Simulation summary

[PBE0-D3(BJ)//ωB97X-D3(BJ)] reactant complex of the gas-phase protolysis Ni(EtCp)2 + N2H4 → Ni(NH2NH)(EtCp) + EtCpH, triplet; EtCpH: 1-ethylcyclopentadiene (remark: not checked against measurements): enthalpy at 298 K relative to the separated reactants = -14.3 kJ/mol
[PBE0-D3(BJ)//ωB97X-D3(BJ)] post-reaction complex for the gas-phase ligand metathesis BBr3 + Al(CH3)2Cl → BBr2Cl + Al(CH3)2Br, singlet state (remark: not checked against measurements): enthalpy at 298 K relative to the separated reactants = -51.2 kJ/mol